r²SCAN+rVV10 predicts that the reaction O-H* + O-SiMe2(NMe2)* → (O)2SiMe2* + HNMe2 (later ligand exchange; following O-H* + SiMe2(NMe2)2 → O-SiMe2(NMe2)* + HNMe2; the grafted Si is bonded to one O of the surface) on non-crystalline InGaZnO4 with 6.9 surface OH per nm² (1.16 nm² cell) (remark: one patch of a glass that a learned potential made; the saddle covers only part of the step) has a H-N distance at the transition state (a bond that the reaction forms) of 1.03 Å, a Si-O distance at the transition state (a bond that the reaction forms) of 2.14 Å, a O-H distance at the transition state (a bond that the reaction breaks) of 2.44 Å, a Si-N distance at the transition state (a bond that the reaction breaks) of 2.05 Å and a lower bound on the transition state's imaginary frequency of 92 cm-1.